Computed values

reaction O2* → 2 O* on Ru(0001) precovered with 1.3 chd per nm², 1.59 nm² cell, chd: 1,3-cyclohexadiene; rev-vdW-DF2 (remark: the search may have missed a lower arrangement of the layer; the saddle is mainly another motion than the bond's breaking); O-O distance in the transition state (breaking bond): 1.46 Å; magnitude of the transition state's imaginary frequency (rigid slab): 89 cm-1; net Bader charge on the adsorbate in the transition state: -0.91 e; zero-point correction to the forward barrier: -0.01 eV
dissociation of adsorbed O2 into 2 O adatoms on Rh(111) at an acetylacetonate coverage of 1.9 nm⁻², 1.57 nm² cell, acac: acetylacetonate; rev-vdW-DF2; O-O distance in the transition state (breaking bond): 1.67 Å; magnitude of the transition state's imaginary frequency (rigid slab): 399 cm-1; net Bader charge on the adsorbate in the transition state: -0.94 e; zero-point correction to the forward barrier: -0.03 eV
O2* dissociation to 2 O* on CH2CHCH2/Ir(111) at a coverage of 2.9 CH2CHCH2/nm², 1.03 nm² of surface per periodic cell; rev-vdW-DF2; O-O distance in the transition state (breaking bond): 1.67 Å; magnitude of the transition state's imaginary frequency (rigid slab): 358 cm-1; net Bader charge on the adsorbate in the transition state: -0.97 e; zero-point correction to the forward barrier: -0.03 eV